Calculated properties

crystal, space group, method, VB1–VB2 splitting [eV]
RbHgScF₆, P312, DFT (r2SCAN), 0.00
Li₅TcN₄, Pmmn, DFT (r2SCAN), 0.00
bismuth metasilicate, Cmc2₁, DFT (r2SCAN), 0.44
Cs2Na2ThSe4, C2/m, r2SCAN+rVV10, 0.01
Ba₂H₃F, Pmc2₁, DFT (r2SCAN), 0.00
RbLaMgTe3, Cmcm, r2SCAN+rVV10, 0.00
LaSe₂F, Cm, DFT (r2SCAN), 0.62
C9H10O4, P21, r2SCAN+rVV10, 0.00
Ag₂VO₂(AsO₄), P1̄, DFT (r2SCAN), 0.03
LaAcN₂, R3̄m, DFT (r2SCAN), 0.20
Li₂TlAg₃Br₆, C2/m, r2SCAN+rVV10, 0.54
CsTm₂Cu₃Se₅, Cmcm, DFT (r2SCAN), 0.02